DFT results

Q: What does optB88-vdW//r2SCAN+rVV10 give for the reaction N-H* + MoCl5 → N-MoCl4* + HCl at a full inhibitor layer of 2,2,6,6-tetramethyl-3,5-heptanedione (enol) (bound by Hthd + NH2* → C11H19O2* + NH3; 1.7 per nm²) on amorphous Si3N4 with 4.3 NH2 and 4.3 NH per nm² (1.16 nm² cell) (remark: not checked against measurements; a higher saddle may lie on the way; from a constrained structure, not a true saddle; its edge-sharing tetrahedra may be unusually reactive; its electronic state is in doubt; one patch of a glass that a learned potential made; the slab has a lower form)?
A: The activation barrier relative to the adsorbed state is 1.90 eV.

Task: estimate the rev-vdW-DF2//r2SCAN+rVV10 result for the ligand transfer F* + SiHCl(CH3)2 → Cl* + SiHF(CH3)2, which hands Cl to a top Al atom (originally bonded to 5 F) on AlF3 in the amorphous phase (surface unit cell of 1.39 nm²) (remark: r2SCAN+rVV10 missed its lab check on barriers; a higher saddle may lie on the way; one site of one small amorphous model; the barrier may be largely the molecule's release from another site).
Answer: E_a from the adsorbed state 1.28 eV, energy of the TS referenced to the separated reactants 0.27 eV and transition-state energy relative to the adsorbed products 0.68 eV

Task: estimate the ωB97M-V//r2SCAN+rVV10 result for the reaction O-H* + ZrCl4 → O-ZrCl3* + HCl (first ligand exchange) on 2×1-reconstructed Ge(100) with OH and H sharing each dimer and no alternation of the OH side along the row (surface cell area 1.28 nm²) (remark: r2SCAN+rVV10 missed its lab check on barriers).
Answer: E_a from the adsorbed state 0.95 eV, apparent barrier referenced to separated reactants -0.89 eV, energy barrier of the reverse surface reaction, from adsorbed products 0.09 eV and overall energy barrier including desorption (largest rise from any state to a later one) 0.95 eV

Q: What does ωB97M-V//r2SCAN+rVV10 with a CCSD(T) cluster correction give for the etch step (*NH)3SiF + HCl(g) → (*NH)2SiClF + *NH2 (HCl breaking the Si-N back bond; NH in place of three of the site's O neighbours) on hydroxylated α-cristobalite SiO2(101) surface with a single-silanol density of 4.9 OH/nm² (surface unit cell of 1.63 nm²) (remark: r2SCAN+rVV10 missed its lab check on barriers; a higher saddle may lie on the way; the saddle covers only a later part of the step)?
A: The E_a from the adsorbed state is 0.84 eV, the energy of the TS referenced to the separated reactants is 0.40 eV and the overall activation barrier (maximum energy increase from any state to a subsequent one) is 0.84 eV.

Task: estimate the r2SCAN+rVV10 result for the reaction BH3(g) → BH2* + H* (dissociative adsorption) at the two atoms of one dimer (bare Si and bare Si) on clean Si(001)-2×1, with one C atom just under the site (2.36 nm² cell) (remark: this method missed its lab check on barriers).
Answer: E_a from the adsorbed state 0.13 eV, apparent barrier referenced to separated reactants -2.19 eV and barrier for the reverse reaction 0.09 eV

Task: estimate the r2SCAN+rVV10 result for the reaction O-H* + O-MoCl4* → (O)2MoCl3* + HCl (later ligand exchange; following O-H* + MoCl5 → O-MoCl4* + HCl; the grafted Mo is bonded to one O of the surface) on hydroxylated α-Al2O3(0001) with 15.3 bridging OH/nm² (surface cell area 1.37 nm²) (remark: this method missed its lab check on barriers).
Answer: ΔE‡ 0.89 eV

Task: estimate the HSE06-D3(BJ)//r2SCAN+rVV10 result for the reaction Cl* + H* → HCl(g) (recombinative desorption) at neighbouring atoms of two dimers in one row (Ge-Cl and Ge-H) on otherwise adsorbate-free Si0.75Ge0.25(001) 2×1 surface, epitaxially strained to Si (−1.0%) (surface cell area 2.36 nm²) (remark: r2SCAN+rVV10 missed its lab check on barriers; one random arrangement of the alloy; the saddle may be that of another motion).
Answer: ΔE‡ 1.33 eV, energy barrier of the reverse surface reaction, from adsorbed products 0.12 eV and overall energy barrier including desorption (largest rise from any state to a later one) 1.68 eV

Q: What does HSE06-D3(BJ)//r2SCAN+rVV10 give for the etch step (*Ge)(*GeH)(*Si)SiH + HCl(g) → (*GeH)(*Si)SiHCl + *GeH (HCl breaking the Si-Ge back bond) on hydrogen-passivated Si0.5Ge0.5(100)-2×1 surface with a single H bonded to every dimer atom (silicon atom with starting bonds of 1.49 Å to hydrogen, 2.36 Å to silicon and 2.40 and 2.45 Å to germanium, losing the 2.40 Å bond, 1.22 nm² simulation cell) (remark: r2SCAN+rVV10 missed its lab check on barriers; a lower path may exist; one random arrangement of the alloy)?
A: The E_a (from the adsorbed state) is 1.46 eV, the ΔE‡ measured from the separated reactants is 1.21 eV, the reverse activation barrier is 1.27 eV and the overall reaction barrier, taken as the greatest climb from any state to one after it is 1.46 eV.